freestanding (101)-oriented HfO2 thin film 8 cation layers thick, cut from the ferroelectric orthorhombic Pca2_1 phase, polar axis c, with 1 × (F⁻ added on the positive face and O replaced by F on the negative face) per 36 Å² cell
functional: LDA on r2SCAN+rVV10 geometries
remark: not checked against measurements
γ_surf (mean of both faces, relative to the crystal and free HF and H2O at 0 K): 1.3 J m-2
energy with respect to the bulk monoclinic (P21/c) phase and isolated HF and H2O molecules at 0 K: 409.8 meV per cation
bulk energy difference ΔE, parent phase minus monoclinic (P21/c) phase: 48.6 meV per cation
ΔE per added surface charge pair vs. the bare slab (HF consumed, H2O released, ΔE < 0 is favorable): -4.243 eV
ΔE_vac (P+ surface minus P− surface): -0.58 eV

a free-standing (011) film of 8 cation layers cut from polar orthorhombic (Pca21) Hf0.5Zr0.5O2, polar axis c, Hf and Zr in alternate planes, at -3% biaxial strain, with 1 × (OH⁻ added on the positive face and H⁺ added on the negative face) per 35 Å² cell
functional: PBEsol on r2SCAN+rVV10 geometries
remark: not checked against measurements
γ_surf (mean of both faces, relative to the equally strained crystal and free H2O at 0 K): 1.0 J m-2
energy relative to the bulk monoclinic (P21/c) phase without strain and free H2O at 0 K: 409.6 meV per cation
ΔE_bulk of the parent crystal at the same strain vs. the strain-free m-phase (P21/c): 121.2 meV per cation

slab model of the antipolar orthorhombic Pbca ZrO2 (010) surface (free-standing, 6 cation layers), indexed on a 10.1 × 5.3 × 5.1 Å cell, bare
functional: PBEsol on r2SCAN+rVV10 geometries
remark: not checked against measurements
γ_surf (mean of both faces): 1.6 J m-2
excess energy over the monoclinic bulk crystal (space group P21/c): 460.5 meV per cation
bulk energy difference ΔE, parent phase minus monoclinic (P21/c) phase: 41.0 meV per cation
magnitude of the vacuum potential step across the slab: 0.00 eV